{"compound": "Ti₂CrGe₂", "space_group": "#127", "method": "r2SCAN", "μ_Ti [μ_B]": -0.59, "μ_Cr [μ_B]": 2.59}
{"compound": "Y₁₂Co₆Ga", "space_group": "#204", "method": "r2SCAN", "μ_Y [μ_B]": -0.13, "μ_Co [μ_B]": 1.02}
{"compound": "CuMg30VO32", "space_group": "P4/mmm", "method": "r2SCAN+U", "μ_Cu [μ_B]": -0.24, "μ_V [μ_B]": 1.76}
{"compound": "C₁₀H₁₂CuN₂O₈S₂", "space_group": "#14", "method": "r2SCAN+rVV10", "μ_N [μ_B]": 0.05, "μ_Cu [μ_B]": 0.68}